Computed values

crystal & space group & case & method & ε_zz (z normal to the (0001) plane) [%] \\
\hline
Co2NiAg3 & P3m1 & -1% equibiaxial strain in (0001) & PBEsol & 0.736 \\
HfZrTaSe6 & P3m1 & +0.5% biaxial strain in the (0001) plane & r2SCAN+D3(BJ) & -0.218 \\
ScGe2BiTe5 & P3m1 & -2% equibiaxial strain in (0001) & r2SCAN+rVV10 & 1.537 \\
InSc2Al4N7 & R3m & +2% biaxial strain in the (0001) plane & r2SCAN & -0.962 \\
Ba2PbTe3 & P-3m1 & +1% equibiaxial strain in (0001) & HSE06 & -1.035 \\
palmierite-type Ba3Nb2O8 & R-3m & -0.5% biaxial strain in the (0001) plane & r2SCAN & 0.339 \\
SrCuO6I & P-31c & -2% equibiaxial strain in (0001) & r2SCAN & 1.934 \\
Sn4Ge5Si5 & R3m & +1% biaxial strain in the (0001) plane & r2SCAN & -0.398 \\
Ba2CoB2O6 & R-3m & +2.4% equibiaxial strain in (0001) & r2SCAN & -1.941 \\
FeCo4Ga3 & R-3m & -3% equibiaxial strain in (0001) & PBEsol & 2.482 \\
SbS & P-3m1 & +1% equibiaxial strain in (0001) & r2SCAN+D3(BJ) & -1.598 \\
Pd3Cu2In2 & R-3m & +0.5% equibiaxial strain in (0001) & r2SCAN & -0.241 \\
MgVBr6 & R-3 & -1.5% equibiaxial strain in (0001) & r2SCAN & 0.938 \\
Au3InBi & P3m1 & +3% equibiaxial strain in (0001) & r2SCAN & -3.558 \\
EuCa6 & R-3 & +1.2% biaxial strain in the (0001) plane & PBEsol & -0.229 \\
YAuO2 & P63/mmc & -0.5% biaxial strain in the (0001) plane & PBEsol & 0.349 \\
NbSe2 & P63/mmc & -2% equibiaxial strain in (0001) & r2SCAN+D3(BJ) & 0.968 \\
SrCaAg2AsP & P-3m1 & -1.5% biaxial strain in the (0001) plane & HSE06 & 1.067 \\
6R-TaS2 & - & -4.5% equibiaxial strain in (0001) & r2SCAN+D3(BJ) & 1.540 \\
Ta2W3Mo2 & R-3m & +1% equibiaxial strain in (0001) & r2SCAN & -1.036 \\
Hf2CS MAX phase & - & -2% equibiaxial strain in (0001) & r2SCAN & 1.311 \\
TaSe2 & R-3m & -1.6% equibiaxial strain in (0001) & r2SCAN+D3(BJ) & 0.691 \\
Sn5SiGe6 & P3m1 & -2% equibiaxial strain in (0001) & r2SCAN & 0.899 \\
LiAgC2 & P-6m2 & -3% biaxial strain in the (0001) plane & HSE06 & 0.036 \\